{"compound": "CaMg4Rh", "space_group": "Pmma", "system": "neutral O interstitial, 48-atom cell", "method": "r2SCAN", "largest displacement of a host atom [Å]": 0.207}
{"compound": "In2S", "space_group": "R-3m", "method": "r2SCAN", "density of states within about 0.4 eV of the Fermi energy [states/eV per atom]": 0.302}
{"compound": "YRh2Sn", "space_group": "P63/mmc", "method": "HSE06", "density of states within about 0.4 eV of the Fermi energy [states/eV per atom]": 0.500}
{"compound": "tungsten trioxide", "space_group": "P-421m", "system": "neutral W vacancy (V_W), 32-atom cell, W-rich", "method": "r2SCAN", "E_form [eV]": 13.72}
{"compound": "In2Te3", "space_group": "P1", "method": "DD-RSH-CAM", "remark": "doubtful: the step to a band edge, which was taken from another method's bands, may not hold here", "calculated largest eigenvalue gap in the neighborhood of the Fermi level [eV]": 0.793, "calculated energy separation between the highest filled and lowest empty states [eV]": 0.793, "observed": "In2Te3 (α, F-43m): band gap 1.1 eV (298 K)"}
{"compound": "CrAl(010)", "space_group": "Pnma", "system": "4.1 Å film", "method": "r2SCAN", "remark": "doubtful: it includes the strain energy of another functional's geometry", "surface formation energy [J m⁻²]": 2.00}
{"compound": "HMgOF", "space_group": "Pmn21", "method": "PBEsol", "conduction-band effective mass [m0]": 0.46}
{"compound": "Sc2Cu5NiGe", "space_group": "Cm", "method": "r2SCAN", "V/N [Å3/atom]": 14.1}
{"compound": "Ca2Rh4NiB4", "space_group": "Fmmm", "system": "Co substituting for Rh (Co_Rh) (site 1 of 2), 1 in 12", "method": "r2SCAN+rVV10", "remark": "doubtful: the average over energy may be far from the value at the Fermi level itself, and can even change the other way", "density of states within about 0.4 eV of the Fermi energy [states/eV per atom]": 0.189}
{"compound": "SrCoSeO6", "space_group": "P312", "system": "(11-20) surface, 9.7 Å film", "method": "HSE06", "ionization energy [eV]": 7.92}
{"compound": "Sc2SnS4", "space_group": "P4/mmm", "method": "optB88-vdW", "remark": "doubtful: it includes the strain energy of another functional's geometry", "enthalpy of formation [eV atom⁻¹]": -1.46}
{"compound": "Y6AuAg5", "space_group": "P2/m", "method": "PBEsol", "density of states within about 0.4 eV of the Fermi energy [states/eV per atom]": 0.779}